Crystal  Symmetry  Method  Result  measured
Mo₇CrS₁₆  P-6m2  r²SCAN+rVV10  volumetric mass density 4.78 g cm⁻³; E_hull (compound itself excluded from the hull) 35 meV per atom; cohesive energy 4.90 eV atom⁻¹  -
Tb5GeTe5  C2/m  r2SCAN  volumetric mass density 7.27 g cm⁻³; E_hull (compound itself excluded from the hull) -2 meV per atom; DOS(EF) 0.22 per eV per atom  -
Ru₁₅BeC₆₄O₆₄  C2/m  r²SCAN+rVV10  volumetric mass density 2.55 g cm⁻³; E_hull (compound itself excluded from the hull) 285 meV per atom; cohesive energy 6.08 eV atom⁻¹  -
NiCoY  Imma  r2SCAN  volumetric mass density 7.45 g cm⁻³; E_hull (compound itself excluded from the hull) 60 meV per atom; cohesive energy 4.69 eV atom⁻¹; DOS(EF) 0.72 per eV per atom  -
Ni₁₂Ca₂As₇  P-6  r2SCAN  volumetric mass density 7.61 g cm⁻³; E_hull (compound itself excluded from the hull) 9 meV per atom; cohesive energy 4.29 eV atom⁻¹; DOS(EF) 0.72 per eV per atom  -
ScPtCu2  P4/mmm  r2SCAN  volumetric mass density 10.42 g cm⁻³; E_hull (compound itself excluded from the hull) 148 meV per atom; cohesive energy 4.89 eV atom⁻¹; DOS(EF) 0.60 per eV per atom  -
SrCdO2  Pnma  r2SCAN  volumetric mass density 6.37 g cm⁻³; E_hull (compound itself excluded from the hull) -8 meV per atom; cohesive energy 4.25 eV atom⁻¹  -
NbZr₃C₄  R-3m  r2SCAN  volumetric mass density 6.85 g cm⁻³; E_hull (compound itself excluded from the hull) 7 meV per atom; cohesive energy 7.67 eV atom⁻¹; DOS(EF) 0.25 per eV per atom  -
NbPdB  Pnma  r2SCAN  volumetric mass density 9.24 g cm⁻³; E_hull (compound itself excluded from the hull) 206 meV per atom; cohesive energy 6.00 eV atom⁻¹; DOS(EF) 0.17 per eV per atom  -
AlNb₂C MAX phase  -  r2SCAN  volumetric mass density 6.42 g cm⁻³; E_hull (compound itself excluded from the hull) 2 meV per atom; cohesive energy 6.60 eV atom⁻¹; DOS(EF) 0.39 per eV per atom  density = 6.34 g/cm³ (polycrystal)
Zn₇OsSm₁₆Sb₃₂  I-42m  r²SCAN+rVV10  volumetric mass density 7.74 g cm⁻³; E_hull (compound itself excluded from the hull) 33 meV per atom; DOS(EF) 0.32 per eV per atom  -
ordered Hg₀.₅Zn₀.₅GeSb₂  I-4  r²SCAN+rVV10  volumetric mass density 6.32 g cm⁻³; E_hull (compound itself excluded from the hull) 61 meV per atom; cohesive energy 2.68 eV atom⁻¹; DOS(EF) 0.00 per eV per atom  -
MnRb₂H₆  Fm-3m  r²SCAN+rVV10  volumetric mass density 2.57 g cm⁻³; E_hull (compound itself excluded from the hull) -35 meV per atom; cohesive energy 2.35 eV atom⁻¹  -
Ag₃Pt₇  Amm2  MS2  volumetric mass density 18.32 g cm⁻³; DOS(EF) 0.99 per eV per atom  -
Cr₄Sn₃RuP₈O₃₂  Cm  r²SCAN+U  volumetric mass density 4.22 g cm⁻³; E_hull (compound itself excluded from the hull) 120 meV per atom; DOS(EF) 0.21 per eV per atom  -
Ir₂CaBa₃O₉  P-3m1  r2SCAN  volumetric mass density 7.73 g cm⁻³; E_hull (compound itself excluded from the hull) 2 meV per atom; cohesive energy 5.40 eV atom⁻¹; DOS(EF) 0.16 per eV per atom  -